Simulation summary

compound  symmetry  case  theory  remark  electron affinity (EA) [eV]  experiment
ordered MgS0.5Te0.5(11-20) slab  P3m1  10.7 Å film  HSE06  -  2.9  -
wurtzite AlSb  P63mc  (11-20) surface, 10.9 Å film  PBE0@PBE  -  3.4  AlSb (zincblende, F-43m): electron affinity = 3.53 eV (single crystal)
As4S2OSe3  -  2D sheet  PBE  doubtful  4.2  -
ordered Hf0.5Zr0.5O2(010) slab  Pc  15.7 Å film  PBE  -  3.5  -
ordered In0.5Al0.5N(110) slab  I-42d  5.0 Å film  PBEsol  -  4.4  -
InGaSeTe  R3m  2D sheet, 2 layers  PBE+D3(BJ)  doubtful  4.5  -
ordered W0.5Mo0.5S2  Pmma  2D sheet, 2 layers  LDA  -  4.5  -
wurtzite CdS  P63mc  (11-20) surface, 8.4 Å film  PBEsol  -  4.2  CdS (P63mc): electron affinity = 4.5 eV
stannous oxide (SnO)  Pmn21  2D sheet, 2 layers  rev-vdW-DF2  -  3.3  SnO (P4/nmm): electron affinity = 3.8 eV (printed film about 4 nm thick, UPS)
HgCd2ZnO4(11-20) slab  P3m1  6.9 Å film  vdW-DF2  -  5.1  -
hexagonal-diamond germanium(0001) slab  P63/mmc  10.0 Å film, hydrogen-capped  PBE  -  4.3  -
alpha-quartz silicon dioxide(0001) slab  -  5.5 Å film  TPSS  -  4.5  SiO2 (amorphous): electron affinity = 0.9 eV (298 K)
SnSi3H  -  2D sheet, with F for the outermost H  HSE03  -  5.9  -
ordered GeS0.4Te0.6(010) slab  Cm  8.0 Å film  PBEsol  -  4.1  -
stannic oxide (SnO2)  P3121  (0001) facet, 8.3 Å film  PBE  -  5.5  SnO2 (phase not stated): electron affinity = 4.3 eV (conduction band minimum relative to vacuum)
Ga3TeSe2  -  2D sheet  PBE+D3(BJ)  -  3.9  -
half-Heusler ScNiSb(110) slab  -  14.9 Å film  LDA  -  3.7  -
chalcopyrite-type zinc silicon phosphide(110) slab  -  3.8 Å film  PBE  -  4.3  -
AgInI4  P2/m  sheet, 3 layers  HSE06@PBE  -  4.9  -
zincblende boron phosphide(110) slab  F-43m  8.0 Å film  PBEsol+D3(BJ)  -  5.2  -
calcium chloride (CaCl2)  Fm-3m  (311) facet, 10.0 Å film  r2SCAN  -  2.5  -
indium monosulfide (InS)  P63/mmc  2D sheet, 4 layers  HSE06@PBE  -  4.6  -
lanthanum silver oxysulfide (LaAgOS)  P4/nmm  (100) facet, 8.1 Å film  HSE06@PBE  -  2.5  -
gallium(III) arsenide (GaAs)  -  (110) facet, 8.2 Å film  WC  -  3.8  electron affinity = 4.07 eV (single crystal, (110) face, photoelectric threshold minus gap)